Calculated properties

r²SCAN gives Ni6GaSi (space group #123) a compression modulus of 220 GPa.
r²SCAN predicts that Ca3Cu4 (space group #71) has a compression modulus of 44 GPa.
r²SCAN+rVV10 gives AuGa15Se40 (space group #1) a compression modulus of 19 GPa.
PBEsol predicts that Ca3SnTe4 (space group #123) has a compression modulus of 42 GPa.
r²SCAN predicts that MgTeO4 (space group #13) has a compression modulus of 141 GPa.
r²SCAN gives Hf15VO32 (space group Cm) a compression modulus of 162 GPa.
r²SCAN+rVV10 predicts that ordered K0.5Na1.5Al2S3 (space group #12) has a compression modulus of 39 GPa.
r²SCAN gives Be35CoSe36 (space group #1) a compression modulus of 56 GPa.